FeCoPt2 (P4/mmm, #123), in the MoCoPt2 lattice; DFT (PBEsol); orbital moment of the most magnetic element: 0.073 μB
Co2FeSi (Fm-3m, #225); DFT-LDA; orbital moment of the most magnetic element: 0.093 μB
FeB (Cmcm, #63); DFT (PBEsol); orbital moment of the most magnetic element: 0.029 μB
NbMnRuGa (F-43m, #216), (001) plane strained biaxially by -4.5%, remaining dimensions unchanged; DFT (PBEsol); orbital moment of the most magnetic element: 0.028 μB; energy relative to the unstrained cell: 101.5 meV/atom; mean in-plane stress, positive in tension: -28.89 GPa
Fe3Zn (R-3m, #166); optPBE-vdW; orbital moment of the most magnetic element: 0.042 μB
VMnIrRh (Pmmm, #47), +4.5% equibiaxial strain in (001); DFT (PBEsol) (remark: doubtful); orbital moment of the most magnetic element: 0.032 μB; energy relative to the unstrained cell: 58.65 meV/atom; mean in-plane stress, positive in tension: 14.60 GPa
L12 Fe3Ge, +1% [001] uniaxial strain; DFT-LDA; orbital moment of the most magnetic element: 0.076 μB; energy relative to the unstrained cell: 0.157 meV/atom; uniaxial stress, positive in tension: 0.980 GPa
Fe3Al (Fm-3m), +2% biaxial strain in the (111) plane; DFT-LDA; orbital moment of the most magnetic element: 0.043 μB; energy relative to the unstrained cell: 4.013 meV/atom; mean in-plane stress, positive in tension: 5.672 GPa
TaMnNi6 (P4/mmm, #123); rVV10; orbital moment of the most magnetic element: 0.024 μB; Poisson's ratio (Hill average): 0.293; longitudinal speed of sound in a polycrystal: 5.629 km/s; transverse speed of sound in a polycrystal: 3.044 km/s; elastic Debye temperature: 440.9 K
CuCo3Al2 (P4/mmm, #123), in the TiCo3Al2 lattice; DFT (r2SCAN) (remark: doubtful); orbital moment of the most magnetic element: 0.056 μB
Co3Ni (P4/mmm); DFT (PBEsol); orbital moment of the most magnetic element: 0.069 μB; shear modulus (Hill average): 115.0 GPa; Young's modulus (Hill average): 297.1 GPa; Poisson's ratio (Hill average): 0.292; longitudinal speed of sound in a polycrystal: 6.458 km/s; transverse speed of sound in a polycrystal: 3.499 km/s
α′-CoFe, +1.6% [001] uniaxial strain; DFT (PBEsol); orbital moment of the most magnetic element: 0.055 μB; energy relative to the unstrained cell: 1.319 meV/atom; uniaxial stress, positive in tension: 2.605 GPa
L12 Fe3Ga (Pm-3m), -2.25% uniaxial strain along [111], other dimensions held; DFT (PBEsol); orbital moment of the most magnetic element: 0.057 μB; energy relative to the unstrained cell: 7.600 meV/atom; uniaxial stress, positive in tension: -8.909 GPa
MnCo2Al (Fm-3m), -0.75% biaxial strain in the (001) plane; DFT (PBEsol); orbital moment of the most magnetic element: 0.015 μB; energy relative to the unstrained cell: 1.054 meV/atom; mean in-plane stress, positive in tension: -1.981 GPa
MnNiGe (P63/mmc, #194); DFT (r2SCAN) (remark: doubtful); orbital moment of the most magnetic element: 0.007 μB
Fe2In3 (P-3m1); DFT-LDA; orbital moment of the most magnetic element: 0.097 μB; Poisson's ratio (Hill average): 0.348; longitudinal speed of sound in a polycrystal: 4.159 km/s; transverse speed of sound in a polycrystal: 2.008 km/s; elastic Debye temperature: 258.9 K